Calculated properties

According to r²SCAN, ordered Sn₀.₂₅Ge₀.₇₅ (P6̄m2) has a length of lattice vector a of 4.175 Å and a lattice parameter c of 27.40 Å.
According to HSE, a (1 0 0)-oriented SrAuZn₂Sn surface (I4mm) (6.7 Å thick) has a vacuum work function of 3.76 eV.
At the r²SCAN level, CaZnSn (F4̄3m) shows an E_form of -0.52 eV atom⁻¹.
According to HSE, Zn2GeSiAs4 (I-4) has a directional harmonic mean hole mass ⟨1/mh*⟩⁻¹ of 0.188 m_e.
At the HSE level, the (001) surface of LuBiO4 (P2/c) (5.4 Å film) shows a CBM depth below vacuum of 5.61 eV.
According to r²SCAN, Ta substituting for Hf in HfMn (Fd-3m) (1 in 12) (remark: doubtful: the cells may be in different spin or electronic states, so their differences needn't come from the stated change) has a length of lattice vector a of 11.87 Å, a ⟨dNN⟩ (dopant site, 14-fold coordination) of 3.056 Å and a relative variation of the volume per atom of 9.425 %.
According to HSE, K₄LiCuAsSb (Cm) has an E_form of -0.49 eV atom⁻¹.
According to rMS-RPBEl, a (1 0 0)-oriented ordered Hg₀.₅Zn₀.₅Te surface (Pna2₁) (11.5 Å thick) has a computed E_gap of 1.00 eV.